Computed values

| Crystal | Space group | System | Functional | Remark | Result |
|---|---|---|---|---|---|
| orthorhombic ZrGeSiN4 | Imma | - | DFT-r2SCAN | doubtful | hole eff. mass (directional harmonic avg.) 0.748 m_0 |
| tetragonal ordered K1.5Na0.5S | P-4m2 | - | HSEsol | - | calculated smallest direct gap 3.221 eV |
| Pb2HfTiO6 | R3 | on the lattice of Pb2HfZrO6 | DFT-r2SCAN | - | calculated band-gap energy 2.7 eV |
| tetragonal Ti2GaSn | I-4m2 | - | DFT-PBEsol | - | elastic-constant Debye temperature T_D 403.6 K |